First-principles data

RPBE on r2SCAN+rVV10 geometries predicts that a shorted capacitor of polar (Pca21) HfO2 (001) between Ti-ended TiN(111) electrodes (8 cation planes thick, rock-salt TiN strained to fit the film, abrupt single-domain model, polarization counted from cubic fluorite, with 1/2 O removed for each outermost cation at its top interface, at the top electrode) (remark: the same calculation in r2SCAN+rVV10 missed its lab check; electrons in the film probably pin an interface's barrier; includes any change in the interface's bonding) has an n-type Schottky barrier for P away from the electrode relative to P toward it of 0.80 eV. RPBE on r2SCAN+rVV10 geometries gives a shorted capacitor of wurtzite Al0.67Sc0.33N (0001) between Mo(110) electrodes (8 cation planes thick, ordered alloy with zigzag chains of the rarer cation, bcc Mo strained to fit the film, abrupt single-domain model, with Nb in place of the metal of the electrode's first plane at its top interface, at the bottom electrode) (remark: the same calculation in r2SCAN+rVV10 missed its lab check; includes any change in the interface's bonding) an n-type Schottky barrier for P away from the electrode relative to P toward it of -0.39 eV. LDA on r2SCAN+rVV10 geometries gives a shorted capacitor of wurtzite GaN (0001) between V(110) electrodes (8 cation planes thick, bcc V strained to fit the film, single domain) (remark: the same calculation in r2SCAN+rVV10 missed its lab check; an interface reacted; a band edge is near the Fermi level in r2SCAN+rVV10, so carriers may spill into the film; includes any change in the interface's bonding) an n-type Schottky barrier for P away from the electrode relative to P toward it of -1.04 eV. r2SCAN+rVV10 predicts that a shorted capacitor of polar (Pca21) HfO2 (001) between Au(111) electrodes (8 cation planes thick, fcc Au strained to fit the film, abrupt single-domain model, polarization counted from cubic fluorite) (remark: this method missed its lab check; an electrode reconstructed; includes any change in the interface's bonding) has an n-type Schottky barrier for P away from the electrode relative to P toward it of -0.16 eV and an effective screening length λ<sub>eff</sub> of -0.012 angstrom. RPBE on r2SCAN+rVV10 geometries predicts that ferroelectric orthorhombic (Pca2_1) Hf<sub>0.5</sub>Zr<sub>0.5</sub>O<sub>2</sub>(111) sandwiched between short-circuited Pt(111) electrodes (6 cation planes thick, ordered alloy, fcc Pt strained to fit the film, abrupt single-domain model, polarization counted from cubic fluorite, with W in place of all the outermost cations and 1 O added for each outermost cation at its top interface, at the top electrode) (remark: the same calculation in r2SCAN+rVV10 missed its lab check; an electrode reconstructed; sensitive to spin; includes any change in the interface's bonding) has an n-type Schottky barrier for P away from the electrode relative to P toward it of 0.34 eV. TASK on r2SCAN+rVV10 geometries predicts that ferroelectric orthorhombic (Pca2_1) Hf<sub>0.5</sub>Zr<sub>0.5</sub>O<sub>2</sub>(111) sandwiched between short-circuited Rh(111) electrodes (6 cation planes thick, ordered alloy, fcc Rh strained to fit the film, abrupt single-domain model, polarization counted from cubic fluorite, with 1/2 F added for each outermost cation at its top interface, at the top electrode) (remark: the same calculation in r2SCAN+rVV10 missed its lab check; rough, as the potential in the film isn't linear; includes any change in the interface's bonding) has an n-type Schottky barrier for P away from the electrode relative to P toward it of -0.48 eV. PBEsol on r2SCAN+rVV10 geometries predicts that an MFM capacitor at V = 0 (film: Pca21 Hf<sub>0.5</sub>Zr<sub>0.5</sub>O<sub>2</sub> (001), both electrodes: TiN (111) with Ti termination) (8 cation planes thick, ordered alloy, rock-salt TiN strained to fit the film, abrupt single-domain model, polarization counted from cubic fluorite, with 1/6 O removed for each outermost cation at its top interface, at the top electrode) (remark: the same calculation in r2SCAN+rVV10 missed its lab check; a band edge is near the Fermi level in r2SCAN+rVV10, so carriers may spill into the film; electrons in the film probably pin an interface's barrier; includes any change in the interface's bonding) has an n-type Schottky barrier for P away from the electrode relative to P toward it of 0.46 eV. RPBE on r2SCAN+rVV10 geometries gives a wurtzite AlN(0001) capacitor with short-circuited Ag(001) electrodes (8 cation planes thick, fcc Ag strained to fit the film, abrupt single-domain model) (remark: the same calculation in r2SCAN+rVV10 missed its lab check; the electrode is strained by up to 7.0%; an electrode reconstructed; includes any change in the interface's bonding) an n-type Schottky barrier for P away from the electrode relative to P toward it of 1.40 eV. PBEsol on r2SCAN+rVV10 geometries gives a T-phase (P4mm) BaTiO<sub>3</sub> (001) layer between two grounded Pt (001) contacts (17 cation planes thick, ending in BaO, fcc Pt strained to fit the film, abrupt single-domain model, with Sr in place of all the outermost cations at its top interface, at the top electrode) (remark: the same calculation in r2SCAN+rVV10 missed its lab check; includes any change in the interface's bonding) an n-type Schottky barrier for P away from the electrode relative to P toward it of 0.32 eV. LDA on r2SCAN+rVV10 geometries gives a short-circuited Mo(110)/Hf<sub>0.5</sub>Zr<sub>0.5</sub>O<sub>2</sub>(001)/Mo(110) capacitor with a polar Pca2_1 film (8 cation planes thick, ordered alloy, bcc Mo strained to fit the film, abrupt single-domain model, polarization counted from cubic fluorite, with 1/6 O added for each outermost cation at its top interface, at the bottom electrode) (remark: the same calculation in r2SCAN+rVV10 missed its lab check; includes any change in the interface's bonding) an n-type Schottky barrier for P away from the electrode relative to P toward it of -0.03 eV. PBEsol with a finer k-mesh on r2SCAN+rVV10 geometries gives ferroelectric orthorhombic (Pca2_1) Hf<sub>0.5</sub>Zr<sub>0.5</sub>O<sub>2</sub>(111) sandwiched between short-circuited Ir(111) electrodes (6 cation planes thick, ordered alloy, fcc Ir strained to fit the film, abrupt single-domain model, polarization counted from cubic fluorite, with 1/2 F added for each outermost cation at its top interface, at the bottom electrode) (remark: the same calculation in r2SCAN+rVV10 missed its lab check; includes any change in the interface's bonding) an n-type Schottky barrier for P away from the electrode relative to P toward it of -0.10 eV. PBEsol with a finer k-mesh on r2SCAN+rVV10 geometries predicts that a shorted ferroelectric capacitor of (001)-oriented Hf<sub>0.5</sub>Zr<sub>0.5</sub>O<sub>2</sub> (space group Pca2_1) with LaO-terminated LaNiO<sub>3</sub>(001) electrodes (8 cation planes thick, ordered alloy, cubic perovskite LaNiO3 strained to fit the film, abrupt single-domain model, polarization counted from cubic fluorite) (remark: the same calculation in r2SCAN+rVV10 missed its lab check; the electrode is strained by up to 6.2%; an electrode reconstructed; includes any change in the interface's bonding) has an n-type Schottky barrier for P away from the electrode relative to P toward it of 0.34 eV.